Relaxed structures from a DFT study of Cu on Ga's site at the threading edge (a-type) dislocation in GaN (P63mc)

They can include metastable forms and reference structures, such as a clean host or a free molecule. Learned potentials proposed many of the starting structures, and made any amorphous part.

The defect in the dipole's cell (CuGa339N340, charge -1, net moment 1 μB), relaxed in r2SCAN:
680
Lattice="27.1054 0 -0.0001 1.511 27.6512 -0.0001 0 0 10.3674" pbc="T T T"
Ga 16.189 1.612 0.001
Ga 19.52 1.554 0
Ga 22.859 1.602 0
Ga 12.822 1.766 0.001
Ga 26.246 1.75 0.001
Ga 2.554 1.931 0.002
Ga 9.428 1.942 0.001
Ga 17.881 4.293 -0.001
Ga 21.162 4.28 0
Ga 4.121 4.733 0.003
Ga 7.867 4.751 0.004
Ga 19.522 7.014 0
Ga 22.72 7.036 -0.001
Ga 16.333 7.076 -0.001
Ga 17.974 9.809 0.001
Ga 21.074 9.774 0.001
Ga 14.911 9.947 0.001
Ga 24.165 9.851 0.003
Ga 27.194 10.047 0.003
Ga 11.896 10.134 0.003
Ga 19.519 12.546 -0.001
Ga 22.579 12.567 0.001
Ga 25.585 12.769 0.002
Ga 13.503 12.901 0.001
Ga 1.441 13.061 0.002
Ga 10.528 13.128 0.002
Ga 4.45 13.269 0.003
Ga 7.514 13.289 0.003
Ga 26.974 15.772 0.002
Ga 12.085 15.867 0.003
Ga 2.891 15.977 0.005
Ga 9.049 16.018 0.005
Ga 5.968 16.059 0.005
Ga 19.65 18.097 -0.001
Ga 25.314 18.481 0.006
Ga 13.712 18.608 0.002
Ga 1.261 18.686 0.006
Ga 10.63 18.749 0.005
Ga 4.373 18.797 0.005
Ga 7.507 18.817 0.005
Ga 18.891 21.095 0.025
Ga 23.171 21.125 0.01
Ga 15.603 21.278 0.002
Ga 26.481 21.332 0.002
Ga 12.352 21.445 0
Ga 2.645 21.487 0.002
Ga 9.122 21.54 0.002
Ga 5.89 21.556 0.002
Ga 21.024 23.7 0.001
Ga 17.545 23.884 0.013
Ga 24.531 23.907 0.005
Ga 14.158 24.069 0.001
Ga 27.939 24.096 0.001
Ga 4.193 24.239 0.001
Ga 10.816 24.222 0
Ga 7.508 24.281 0.001
Ga 19.346 26.492 0
Ga 22.716 26.495 0
Ga 15.947 26.657 0.003
Ga 26.134 26.661 0.003
Ga 2.439 26.838 0.002
Ga 12.56 26.833 0.002
Ga 5.834 26.989 0.001
Ga 9.179 26.987 0.001
N 17.976 9.812 1.946
N 21.078 9.775 1.945
N 24.173 9.855 1.946
N 14.904 9.953 1.949
N 11.876 10.147 1.948
N 27.211 10.056 1.946
N 3.035 10.378 1.928
N 8.941 10.421 1.928
N 5.987 10.652 1.905
N 19.525 12.552 1.934
N 22.578 12.572 1.935
N 16.5 12.699 1.94
N 25.581 12.78 1.941
N 13.507 12.917 1.946
N 1.435 13.07 1.94
N 10.531 13.138 1.941
N 4.437 13.296 1.934
N 7.525 13.317 1.934
N 21.046 15.268 1.913
N 18.041 15.414 1.926
N 24.016 15.481 1.93
N 15.082 15.685 1.941
N 26.971 15.787 1.943
N 12.087 15.882 1.944
N 2.884 15.993 1.943
N 9.057 16.034 1.944
N 5.968 16.071 1.944
N 19.597 18.05 1.872
N 22.459 18.15 1.904
N 16.699 18.441 1.931
N 25.351 18.501 1.939
N 13.688 18.621 1.944
N 1.276 18.697 1.946
N 4.378 18.802 1.949
N 7.509 18.822 1.95
N 10.624 18.758 1.948
N 23.365 21.146 1.943
N 18.574 21.238 1.878
N 19.523 1.536 1.965
N 16.191 1.593 1.967
N 22.86 1.577 1.966
N 26.251 1.724 1.966
N 12.815 1.75 1.966
N 2.56 1.908 1.969
N 9.421 1.924 1.97
N 5.994 2.085 1.976
N 17.881 4.28 1.961
N 21.166 4.266 1.961
N 24.475 4.335 1.963
N 14.584 4.373 1.963
N 0.732 4.494 1.966
N 11.24 4.537 1.967
N 4.168 4.706 1.975
N 7.817 4.726 1.976
N 19.524 7.008 1.955
N 22.735 7.029 1.955
N 16.321 7.074 1.956
N 25.957 7.143 1.957
N 13.118 7.213 1.958
N 2.093 7.361 1.956
N 9.89 7.414 1.956
N 5.211 7.797 1.955
N 6.78 7.808 1.956
N 15.507 21.293 1.951
N 26.544 21.335 1.952
N 12.322 21.445 1.953
N 2.665 21.48 1.955
N 5.894 21.549 1.956
N 9.115 21.536 1.956
N 21.039 23.659 1.978
N 17.511 23.913 1.971
N 24.546 23.89 1.97
N 14.142 24.06 1.962
N 27.948 24.076 1.963
N 4.195 24.22 1.962
N 10.811 24.208 1.962
N 7.507 24.266 1.963
N 19.352 26.473 1.97
N 22.717 26.468 1.97
N 15.936 26.648 1.967
N 26.138 26.633 1.967
N 2.441 26.81 1.966
N 12.555 26.814 1.966
N 5.83 26.964 1.968
N 9.18 26.965 1.968
Ga 21.962 19.937 2.519
Ga 17.851 0.676 2.592
Ga 21.193 0.673 2.592
Ga 14.47 0.83 2.594
Ga 24.583 0.819 2.594
Ga 0.886 0.996 2.595
Ga 11.086 1.001 2.595
Ga 4.307 1.167 2.593
Ga 7.681 1.169 2.593
Ga 16.217 3.439 2.593
Ga 19.521 3.381 2.593
Ga 22.831 3.422 2.593
Ga 12.88 3.589 2.594
Ga 26.185 3.562 2.594
Ga 2.483 3.748 2.599
Ga 9.499 3.767 2.599
Ga 5.995 3.964 2.599
Ga 17.908 6.123 2.594
Ga 21.135 6.107 2.594
Ga 14.685 6.217 2.594
Ga 24.375 6.176 2.594
Ga 0.53 6.331 2.593
Ga 11.448 6.378 2.593
Ga 3.818 6.531 2.595
Ga 8.174 6.553 2.596
Ga 19.519 8.848 2.595
Ga 16.401 8.917 2.596
Ga 22.65 8.868 2.596
Ga 25.758 8.98 2.598
Ga 13.323 9.058 2.597
Ga 1.7 9.188 2.6
Ga 10.291 9.248 2.599
Ga 4.61 9.555 2.594
Ga 7.378 9.572 2.593
Ga 17.978 11.648 2.592
Ga 21.057 11.608 2.592
Ga 24.133 11.688 2.595
Ga 14.944 11.799 2.594
Ga 27.149 11.901 2.595
Ga 11.947 12.001 2.595
Ga 3.005 12.201 2.595
Ga 8.973 12.243 2.595
Ga 5.987 12.409 2.596
Ga 19.511 14.377 2.582
Ga 22.576 14.392 2.588
Ga 16.499 14.538 2.588
Ga 25.574 14.616 2.591
Ga 13.528 14.77 2.591
Ga 1.432 14.903 2.595
Ga 10.531 14.973 2.595
Ga 4.444 15.102 2.597
Ga 7.507 15.123 2.597
Ga 21.023 17.079 2.563
Ga 18.081 17.254 2.567
Ga 23.985 17.307 2.582
Ga 15.147 17.538 2.586
Ga 26.921 17.625 2.594
Ga 12.124 17.722 2.592
Ga 2.852 17.817 2.596
Ga 5.95 17.894 2.596
Ga 9.055 17.859 2.595
Ga 17.049 20.272 2.57
Ga 25.017 20.313 2.581
Ga 13.88 20.454 2.584
Ga 28.196 20.519 2.588
Ga 4.298 20.63 2.591
Ga 10.7 20.589 2.59
Ga 7.504 20.651 2.592
Ga 19.178 22.891 2.588
Ga 22.875 22.921 2.592
Ga 15.785 23.114 2.578
Ga 26.301 23.151 2.587
Ga 2.554 23.309 2.59
Ga 12.444 23.276 2.587
Ga 5.863 23.382 2.591
Ga 9.148 23.37 2.591
Ga 21.03 25.547 2.588
Ga 17.599 25.726 2.593
Ga 24.464 25.722 2.591
Ga 14.212 25.891 2.591
Ga 27.88 25.906 2.592
Ga 10.841 26.048 2.592
Ga 4.165 26.059 2.592
Ga 7.507 26.108 2.592
Cu 19.692 19.878 2.664
N 17.912 6.128 4.547
N 21.129 6.114 4.547
N 14.708 6.217 4.547
N 24.35 6.181 4.546
N 0.449 6.322 4.544
N 11.532 6.365 4.544
N 3.562 6.489 4.525
N 8.436 6.51 4.525
N 19.516 8.841 4.539
N 16.402 8.905 4.54
N 22.645 8.861 4.539
N 13.34 9.042 4.54
N 25.744 8.967 4.538
N 1.663 9.167 4.535
N 10.332 9.224 4.536
N 4.539 9.539 4.506
N 7.453 9.556 4.506
N 17.968 11.629 4.532
N 21.057 11.591 4.531
N 24.143 11.67 4.533
N 14.937 11.781 4.536
N 27.159 11.881 4.535
N 11.942 11.979 4.538
N 3.004 12.193 4.527
N 8.978 12.236 4.528
N 5.989 12.372 4.516
N 19.501 14.345 4.515
N 22.593 14.363 4.519
N 16.493 14.524 4.527
N 25.592 14.596 4.529
N 13.518 14.747 4.536
N 1.443 14.89 4.534
N 10.523 14.959 4.536
N 4.452 15.084 4.532
N 7.5 15.105 4.533
N 21.052 17.006 4.483
N 18.091 17.242 4.503
N 23.998 17.285 4.51
N 15.154 17.518 4.532
N 26.92 17.612 4.537
N 12.123 17.709 4.54
N 2.854 17.807 4.539
N 9.05 17.849 4.541
N 5.948 17.887 4.54
N 21.841 19.875 4.537
N 17.138 20.258 4.542
N 24.936 20.306 4.541
N 13.909 20.452 4.546
N 28.174 20.522 4.547
N 4.291 20.635 4.548
N 10.705 20.59 4.547
N 7.502 20.655 4.548
N 17.847 0.703 4.56
N 21.197 0.702 4.56
N 14.471 0.854 4.559
N 24.585 0.852 4.557
N 0.887 1.027 4.559
N 11.085 1.027 4.56
N 4.313 1.202 4.564
N 7.676 1.202 4.564
N 19.52 3.399 4.554
N 22.83 3.443 4.554
N 16.217 3.457 4.555
N 12.887 3.604 4.556
N 26.178 3.583 4.555
N 2.471 3.764 4.563
N 9.512 3.779 4.564
N 5.995 4.025 4.576
N 20.287 19.859 4.635
N 19.217 22.956 4.563
N 22.859 22.961 4.566
N 15.788 23.132 4.553
N 26.294 23.172 4.557
N 2.552 23.33 4.554
N 12.443 23.293 4.553
N 5.861 23.4 4.553
N 9.146 23.385 4.553
N 21.034 25.587 4.566
N 17.605 25.748 4.562
N 24.466 25.757 4.559
N 14.21 25.919 4.557
N 27.881 25.938 4.557
N 4.169 26.089 4.558
N 7.506 26.132 4.557
N 10.835 26.075 4.558
Ga 4.884 7.715 5.089
Ga 7.111 7.731 5.091
Ga 16.189 1.613 5.184
Ga 19.521 1.554 5.184
Ga 22.859 1.602 5.184
Ga 12.821 1.768 5.185
Ga 26.246 1.751 5.185
Ga 2.554 1.931 5.185
Ga 9.428 1.943 5.185
Ga 5.996 2.117 5.182
Ga 17.882 4.293 5.183
Ga 21.163 4.28 5.183
Ga 14.592 4.385 5.182
Ga 24.466 4.353 5.182
Ga 0.711 4.507 5.18
Ga 11.263 4.545 5.18
Ga 4.122 4.733 5.187
Ga 7.867 4.751 5.187
Ga 19.522 7.014 5.183
Ga 22.72 7.036 5.183
Ga 16.334 7.077 5.183
Ga 25.911 7.146 5.182
Ga 13.166 7.211 5.181
Ga 1.946 7.352 5.182
Ga 10.042 7.402 5.183
Ga 17.974 9.809 5.185
Ga 21.074 9.774 5.185
Ga 14.911 9.947 5.185
Ga 24.166 9.851 5.187
Ga 27.194 10.047 5.187
Ga 11.896 10.134 5.186
Ga 3.012 10.377 5.183
Ga 8.969 10.418 5.183
Ga 5.99 10.577 5.171
Ga 19.519 12.547 5.182
Ga 22.58 12.565 5.185
Ga 16.498 12.697 5.182
Ga 25.587 12.768 5.184
Ga 13.504 12.901 5.184
Ga 1.442 13.061 5.185
Ga 10.528 13.128 5.186
Ga 4.451 13.269 5.186
Ga 7.514 13.289 5.187
Ga 21.039 15.258 5.175
Ga 18.057 15.43 5.172
Ga 24.016 15.47 5.18
Ga 15.086 15.671 5.18
Ga 26.976 15.772 5.185
Ga 12.085 15.868 5.186
Ga 2.892 15.977 5.189
Ga 9.049 16.018 5.189
Ga 5.968 16.059 5.189
Ga 19.662 18.1 5.161
Ga 22.421 18.114 5.172
Ga 16.75 18.425 5.173
Ga 25.321 18.482 5.187
Ga 13.713 18.608 5.184
Ga 1.265 18.686 5.189
Ga 10.63 18.749 5.188
Ga 4.374 18.797 5.189
Ga 7.508 18.817 5.188
Ga 18.89 21.109 5.151
Ga 23.211 21.131 5.183
Ga 15.593 21.285 5.176
Ga 26.49 21.331 5.181
Ga 12.35 21.445 5.182
Ga 2.647 21.488 5.184
Ga 9.122 21.54 5.185
Ga 5.89 21.557 5.186
Ga 21.029 23.699 5.187
Ga 17.537 23.893 5.183
Ga 24.534 23.912 5.188
Ga 14.156 24.072 5.182
Ga 27.941 24.098 5.185
Ga 4.194 24.24 5.185
Ga 10.815 24.223 5.184
Ga 7.508 24.281 5.185
Ga 19.347 26.493 5.183
Ga 22.716 26.495 5.183
Ga 15.945 26.66 5.187
Ga 26.135 26.662 5.186
Ga 2.439 26.838 5.186
Ga 12.559 26.834 5.185
Ga 5.834 26.989 5.184
Ga 9.178 26.987 5.184
N 19.522 1.534 7.149
N 22.859 1.577 7.15
N 26.251 1.726 7.15
N 17.881 4.28 7.145
N 21.166 4.265 7.145
N 24.474 4.335 7.146
N 14.585 4.372 7.147
N 0.732 4.494 7.15
N 19.524 7.009 7.139
N 22.735 7.03 7.139
N 16.322 7.074 7.14
N 25.957 7.144 7.141
N 13.119 7.213 7.142
N 2.093 7.361 7.139
N 9.891 7.414 7.14
N 5.211 7.797 7.139
N 6.78 7.808 7.14
N 17.976 9.814 7.13
N 21.078 9.777 7.129
N 24.172 9.857 7.13
N 14.905 9.954 7.132
N 11.877 10.147 7.132
N 27.212 10.055 7.13
N 3.035 10.378 7.112
N 8.942 10.42 7.112
N 5.988 10.652 7.089
N 19.526 12.557 7.117
N 22.574 12.578 7.119
N 16.502 12.703 7.123
N 25.582 12.776 7.124
N 13.508 12.917 7.129
N 1.436 13.069 7.124
N 10.532 13.138 7.125
N 4.438 13.295 7.118
N 7.526 13.316 7.118
N 21.038 15.286 7.095
N 18.046 15.423 7.105
N 24.023 15.472 7.113
N 15.083 15.685 7.124
N 26.973 15.785 7.126
N 12.088 15.882 7.128
N 2.885 15.992 7.127
N 9.057 16.033 7.128
N 5.969 16.071 7.128
N 19.571 18.096 7.081
N 22.487 18.125 7.083
N 16.694 18.441 7.111
N 25.362 18.5 7.124
N 13.687 18.623 7.127
N 1.283 18.697 7.13
N 4.381 18.802 7.133
N 7.51 18.822 7.133
N 10.624 18.758 7.132
N 18.588 21.159 7.096
N 23.47 21.181 7.113
N 15.495 21.301 7.129
N 26.576 21.341 7.133
N 12.319 21.447 7.136
N 2.675 21.483 7.138
N 9.115 21.536 7.139
N 5.897 21.55 7.139
N 17.514 23.888 7.149
N 14.14 24.062 7.144
N 27.954 24.08 7.146
N 4.197 24.221 7.146
N 10.81 24.209 7.145
N 7.507 24.267 7.146
N 2.442 26.812 7.149
N 12.555 26.814 7.149
N 16.192 1.59 7.15
N 12.817 1.747 7.15
N 2.56 1.908 7.153
N 9.422 1.924 7.153
N 5.995 2.086 7.16
N 11.241 4.536 7.151
N 4.168 4.707 7.158
N 7.817 4.726 7.159
N 21.038 23.644 7.162
N 24.557 23.902 7.152
N 19.352 26.465 7.154
N 22.716 26.465 7.154
N 15.94 26.639 7.151
N 26.141 26.637 7.15
N 5.831 26.965 7.152
N 9.18 26.966 7.152
Ga 19.912 19.928 7.646
Ga 21.033 17.089 7.749
Ga 22.138 19.953 7.662
Ga 17.851 0.672 7.776
Ga 21.192 0.671 7.776
Ga 14.473 0.824 7.778
Ga 24.584 0.821 7.778
Ga 0.887 0.997 7.779
Ga 11.087 1 7.779
Ga 4.308 1.168 7.777
Ga 7.682 1.169 7.777
Ga 16.217 3.437 7.777
Ga 19.52 3.38 7.777
Ga 22.831 3.422 7.777
Ga 12.881 3.587 7.778
Ga 26.186 3.563 7.778
Ga 2.483 3.748 7.782
Ga 9.499 3.767 7.782
Ga 5.995 3.964 7.783
Ga 17.908 6.123 7.778
Ga 21.135 6.107 7.777
Ga 14.685 6.217 7.777
Ga 24.374 6.176 7.777
Ga 0.529 6.331 7.777
Ga 11.449 6.377 7.777
Ga 3.818 6.531 7.779
Ga 8.175 6.553 7.78
Ga 19.519 8.849 7.779
Ga 16.401 8.917 7.78
Ga 22.65 8.869 7.779
Ga 25.758 8.981 7.782
Ga 13.323 9.059 7.781
Ga 1.7 9.187 7.784
Ga 10.291 9.248 7.783
Ga 4.61 9.554 7.777
Ga 7.378 9.572 7.777
Ga 17.979 11.65 7.776
Ga 21.057 11.609 7.776
Ga 24.131 11.691 7.778
Ga 14.946 11.801 7.778
Ga 27.15 11.899 7.779
Ga 11.947 12.001 7.778
Ga 3.006 12.2 7.779
Ga 8.973 12.243 7.779
Ga 5.987 12.409 7.779
Ga 19.511 14.379 7.769
Ga 22.572 14.399 7.771
Ga 16.502 14.541 7.771
Ga 25.579 14.61 7.775
Ga 13.528 14.769 7.775
Ga 1.435 14.902 7.778
Ga 10.532 14.972 7.778
Ga 4.445 15.101 7.781
Ga 7.507 15.122 7.781
Ga 18.059 17.247 7.761
Ga 24.006 17.292 7.771
Ga 15.139 17.536 7.771
Ga 26.931 17.622 7.778
Ga 12.122 17.722 7.776
Ga 2.857 17.816 7.78
Ga 5.951 17.893 7.78
Ga 9.055 17.859 7.779
Ga 16.995 20.264 7.764
Ga 25.073 20.315 7.778
Ga 13.87 20.455 7.77
Ga 28.214 20.52 7.774
Ga 4.303 20.63 7.776
Ga 10.698 20.589 7.774
Ga 7.505 20.651 7.776
Ga 19.16 22.901 7.774
Ga 22.899 22.929 7.776
Ga 15.773 23.115 7.769
Ga 26.309 23.155 7.77
Ga 2.557 23.31 7.773
Ga 12.441 23.277 7.772
Ga 5.864 23.383 7.775
Ga 9.148 23.37 7.774
Ga 21.031 25.541 7.772
Ga 17.602 25.713 7.777
Ga 24.469 25.729 7.777
Ga 14.211 25.892 7.776
Ga 27.882 25.909 7.776
Ga 10.841 26.049 7.775
Ga 4.166 26.06 7.776
Ga 7.507 26.108 7.776
N 17.846 0.702 9.743
N 21.197 0.702 9.743
N 14.471 0.851 9.742
N 24.585 0.851 9.742
N 0.886 1.027 9.743
N 11.086 1.026 9.744
N 4.313 1.202 9.748
N 7.676 1.202 9.748
N 19.52 3.399 9.738
N 22.83 3.443 9.738
N 16.217 3.456 9.738
N 12.888 3.603 9.739
N 26.178 3.583 9.739
N 2.47 3.764 9.747
N 9.512 3.778 9.747
N 17.912 6.127 9.731
N 21.129 6.114 9.731
N 14.708 6.217 9.73
N 24.35 6.181 9.73
N 0.449 6.322 9.727
N 11.532 6.364 9.728
N 3.562 6.489 9.708
N 8.436 6.51 9.709
N 19.516 8.841 9.723
N 16.402 8.905 9.723
N 22.645 8.861 9.723
N 13.339 9.042 9.723
N 25.743 8.968 9.722
N 1.662 9.167 9.719
N 10.332 9.224 9.72
N 4.538 9.539 9.69
N 7.453 9.556 9.69
N 17.968 11.629 9.715
N 21.057 11.591 9.715
N 24.142 11.671 9.716
N 14.937 11.781 9.719
N 27.158 11.882 9.719
N 11.941 11.978 9.722
N 3.003 12.194 9.711
N 8.978 12.236 9.712
N 5.988 12.373 9.7
N 19.5 14.345 9.699
N 22.589 14.366 9.701
N 16.493 14.523 9.71
N 25.588 14.598 9.714
N 13.517 14.746 9.72
N 1.442 14.891 9.718
N 10.523 14.959 9.72
N 4.451 15.084 9.716
N 7.499 15.105 9.716
N 21.042 17.007 9.658
N 18.083 17.237 9.684
N 23.986 17.289 9.699
N 15.149 17.515 9.715
N 26.915 17.612 9.72
N 12.122 17.709 9.723
N 2.852 17.808 9.724
N 9.049 17.849 9.724
N 5.947 17.887 9.724
N 20.244 19.848 9.685
N 21.809 19.864 9.703
N 17.141 20.241 9.716
N 24.921 20.306 9.735
N 13.912 20.451 9.731
N 28.169 20.522 9.733
N 4.289 20.635 9.732
N 10.706 20.59 9.731
N 7.502 20.656 9.732
N 19.224 22.945 9.736
N 22.855 22.958 9.746
N 15.792 23.127 9.739
N 26.292 23.17 9.739
N 2.552 23.329 9.738
N 12.444 23.292 9.737
N 5.861 23.399 9.737
N 9.146 23.385 9.737
N 21.034 25.588 9.748
N 17.607 25.74 9.743
N 24.465 25.754 9.744
N 14.211 25.917 9.741
N 27.881 25.937 9.741
N 4.169 26.089 9.742
N 7.506 26.131 9.741
N 10.835 26.075 9.742
N 5.995 4.024 9.759
Ga 4.884 7.715 10.273
Ga 7.111 7.731 10.274
Ga 5.996 2.117 10.366
Ga 14.592 4.385 10.366
Ga 24.466 4.353 10.366
Ga 0.71 4.507 10.364
Ga 11.263 4.544 10.364
Ga 25.911 7.146 10.366
Ga 13.166 7.211 10.365
Ga 1.946 7.352 10.366
Ga 10.042 7.402 10.366
Ga 3.011 10.377 10.366
Ga 8.969 10.418 10.366
Ga 5.989 10.577 10.355
Ga 16.498 12.697 10.366
Ga 21.036 15.262 10.362
Ga 18.056 15.429 10.364
Ga 24.011 15.471 10.366
Ga 15.085 15.669 10.365
Ga 22.401 18.116 10.361
Ga 16.746 18.418 10.364
